DFT-LDA gives Sn on the Al site (Sn_Al) (site 1 of 3) in Al₆Fe (space group #63) (1 out of 24) (remark: doubtful: it includes the strain energy of another functional's geometry) a substitution energy of 0.98 eV.